Computed values

With r²SCAN+rVV10 with HSE06 band edges, we obtain for P63/mmc Mg(10-10) on Cmc21 Si2N2O(110) (remark: this method failed a lab check: a barrier's change between two metals on one substrate) a φBn of 2.56 eV and a φBp of 4.09 eV.
Calculations on ZrSeS on MoSeTe with HSE06 with r²SCAN's spin-orbit shift (remark: unreliable, as it has next to no gap) yield a calculated Eg(MoSeTe) of 1.59 eV and a calculated Eg(ZrSeS) of 1.38 eV.
Calculations on P63/mmc TaS2(0001) on P-3m1 HfSe2(0001) with r²SCAN+rVV10 (remark: this method failed a lab check: work of separation) yield a work of separation of 0.300 J m-2.
With DFT (r2SCAN), we obtain for ThTiGe₃ (thorium titanium germanide) [P6₃/mmc] a ρ of 8.35 g cm⁻³, an energy relative to the most stable decomposition products of -16 meV atom⁻¹, an E_coh of 5.14 eV/atom and a DOS at EF of 0.53 per eV per atom.
With r²SCAN+rVV10, we obtain for P6₃/mmc Ta₄AlC₃(0001) on top of Fm-3m TiC(100), fit 2 a work of separation of 3.81 J m-2, a shortest film–substrate distance of 2.23 Å and a contact potential difference V_CPD of 0.281 eV.
With r²SCAN+rVV10, we obtain for F-43m AgI(110) on top of I-42d CuAlSe₂(110) a work of separation of 0.351 J m-2, a shortest film–substrate distance of 2.58 Å and a dipole potential step across the interface of -0.375 eV.
With r²SCAN+rVV10 with HSE06 band edges, we obtain for P42/mnm SnO2(110) on P-4m2 InGaSb2(100) [zincblende (110)] a valence-band edge of SnO₂ above that of InGaSb₂ of -3.12 eV and a conduction-band edge of SnO₂ above that of InGaSb₂ of -0.381 eV.
Calculations on Fm-3m PbTe(111) on top of Cmc2₁ Cs₂S₃(110) with r²SCAN+rVV10 yield a work of separation of 0.406 J m-2, a shortest film–substrate distance of 2.91 Å and a dipole potential step across the interface of 0.804 eV.
Calculations on Fm-3m Co2MnSi(110) on Pm-3m ScAl3(110) with r²SCAN+rVV10 yield a work of separation of 3.58 J m-2, a shortest film–substrate distance of 2.35 Å and a contact potential difference V_CPD of 0.619 eV.
Calculations on a P4/nmm BaZrN₂(001)/P6₃/mmc WSe₂(0001) heterostructure with r²SCAN+rVV10 with HSE06 band edges yield a valence-band edge of BaZrN₂ above that of WSe₂ of 0.826 eV and a conduction-band edge of BaZrN₂ above that of WSe₂ of 1.39 eV.
Calculations on Im-3m Nb(110) on P6/mmm LaCu2(10-11) with r²SCAN+rVV10 yield a work of separation of 2.91 J m-2, a shortest film–substrate distance of 2.55 Å and a contact potential difference V_CPD of 1.54 eV.
With HSE06 with r²SCAN's spin-orbit shift, we obtain for a bilayer with BiOCl on top of SbI₃ a calculated Eg(SbI₃) of 2.42 eV and a calculated Eg(BiOCl) of 3.51 eV.
Calculations on Fm-3m HfN(100) on top of P4/mbm Ta₃B₂(100) with r²SCAN+rVV10 yield a work of separation of 4.05 J m-2, a shortest film–substrate distance of 2.21 Å and a contact potential difference V_CPD of -2.06 eV.
Calculations on Fm-3m TiN(100) on Fm-3m Mg2Ge(111) with r²SCAN+rVV10 yield a shortest film–substrate distance of 2.20 Å and a dipole potential step across the interface of -0.155 eV.
With r²SCAN+rVV10, we obtain for Pd(001)/corundum-type Al₂O₃(0001) (remark: this method failed a lab check: a work of adhesion's change between two substrates) a work of separation of 1.40 J m-2, a work of adhesion (limited to the metal's work of cohesion) of 1.40 J m-2 and a wetting angle θ of 110 °. In the lab, Pd on Al2O3 (α) shows a work of adhesion of 1 J/m² ((0001) face, liquid metal, in He, sessile drop contact angle).
With r²SCAN+rVV10, we obtain for Im-3m Cr(111) on top of R-3m Sb₂Te₃(0001) a shortest film–substrate distance of 2.72 Å and a dipole potential step across the interface of -0.651 eV.
With r²SCAN+rVV10 with HSE06 band edges, we obtain for a Fm-3m Rb₂PtCl₆(111)/P3₁21 Te(10-10) heterostructure a valence-band edge of Rb₂PtCl₆ above that of Te of -2.62 eV and a conduction-band edge of Rb₂PtCl₆ above that of Te of -0.0151 eV.
Calculations on P-3m1 La2O2Se(0001) on Fm-3m HfO2(110), fit 2 with r²SCAN+rVV10 with HSE06 band edges yield a valence-band edge of La₂O₂Se above that of HfO₂ of 1.19 eV and a conduction-band edge of La₂O₂Se above that of HfO₂ of -0.984 eV.
Calculations on the Pm-3m TaIr₃(110)/Cmcm Gd₃NbO₇(100) interface, fit 2 with r²SCAN+rVV10 with HSE06 band edges (remark: this method failed a lab check: a barrier's change between two metals on one substrate; 4f levels left out) yield a φBn of 0.764 eV and a φBp of 3.50 eV.
Calculations on an I-42d AgGaTe₂(101)/F-43m GaP(110) heterostructure with r²SCAN+rVV10 with HSE06 band edges yield a valence-band edge of AgGaTe₂ above that of GaP of 0.328 eV and a conduction-band edge of AgGaTe₂ above that of GaP of -0.826 eV.
Calculations on Cmcm Zr₃AlN(010) on top of P6₃/mmc CaIn₂P₂(0001) with r²SCAN+rVV10 yield a shortest film–substrate distance of 2.80 Å and a dipole potential step across the interface of -0.526 eV.
With r²SCAN+rVV10, we obtain for I4/mmm Ca₄P₂O(001) on top of Pbcn CaB₂O₄(101) a work of separation of 0.847 J m-2, a shortest film–substrate distance of 2.15 Å and a dipole potential step across the interface of -0.297 eV.
With r²SCAN+rVV10, we obtain for Fm-3m YP(100) on Fd-3m PrPt2(100), fit 3 a work of separation of 1.93 J m-2, a shortest film–substrate distance of 2.39 Å and a contact potential difference V_CPD of -0.152 eV.
Calculations on W(110) on ZrSiO4(101) (zircon structure) with r²SCAN+rVV10 (remark: this method failed a lab check: a work of adhesion's change between two substrates) yield a work of separation of 1.76 J m-2, a work of adhesion (limited to the metal's work of cohesion) of 1.76 J m-2 and a wetting angle θ of 123 °.